Within DFT-HSE06, Ta substituting for Th in Rb2Li2ThO4 [C2/m] (25% Ta) (remark: doubtful) is found to have a computed widest gap near the Fermi level of 4.161 eV, a computed gap between filled and empty levels of 0.386 eV and a net spin moment of the cell of 1 μB.
Within MS0, a C_N center (next to 2 In, 2 Sc and 2 Y) in YSc4In3N8 [No. 12] (substitution level 1/16) is found to have a computed widest gap near the Fermi level of 0.485 eV and a computed gap between filled and empty levels of 0.000 eV.
Within DD-RSH-CAM, a neutral Te_i center in Sn2BiSb3Te8 [No. 8] (simulation box of 42 atoms) is found to have a computed widest gap near the Fermi level of 0.351 eV and a computed gap between filled and empty levels of 0.351 eV.
Mg3CdSn2O6 [No. 6] was studied in HSE06+D3, where its computed widest gap near the Fermi level equals 2.090 eV and its computed gap between filled and empty levels equals 2.090 eV.
Within DFT-r2SCAN, a Sn_Sc center (site 3 of 4) in YSc4AlN6 [No. 156] (8.33% Sn doping) is found to have a computed widest gap near the Fermi level of 0.660 eV and a computed gap between filled and empty levels of 0.000 eV.
Mg2CdZnSe4 [Cm] was studied in GW (G0W0 from PBEsol), where its computed widest gap near the Fermi level equals 2.397 eV and its computed gap between filled and empty levels equals 2.397 eV.
Within GW (G0W0 from PBE), a Be_Mg center in MgHg2Te3 [No. 44] (substitution level 1/5) is found to have a computed widest gap near the Fermi level of 0.606 eV and a computed gap between filled and empty levels of 0.606 eV.
A neutral In_Ga center (site 2 of 2) in InGa2Al3Sb6 [No. 8] (simulation box of 36 atoms) was studied in DFT-HSE06, where its computed widest gap near the Fermi level equals 1.125 eV and its computed gap between filled and empty levels equals 1.125 eV.